Computed values

cubic Ga$_{7}$AlAs$_{8}$ [F$\bar{4}$3m], Al-site Ta, ordered phase of the alloy by r2SCAN → Q$_{Bader}$(Ta), q = +2 1.57 e, Q$_{Bader}$(Ta), q = +1 1.45 e, Q$_{Bader}$(Ta), q = 0 1.29 e
hexagonal La2O3 [P-3m1], interstitial Ta by r2SCAN → Q$_{Bader}$(Ta), q = 0 1.33 e, Q$_{Bader}$(Ta), q = -1 1.09 e
BiSbTe3 [P2/m], Ta on Sb's site, an ordered alloy by r2SCAN+rVV10 → Q$_{Bader}$(Ta), q = +2 1.53 e, Q$_{Bader}$(Ta), q = +1 1.42 e, Q$_{Bader}$(Ta), q = 0 1.30 e
rhombohedral BaTiO$_{3}$, Ba-site Ta by r2SCAN → Q$_{Bader}$(Ta), q = +3 2.96 e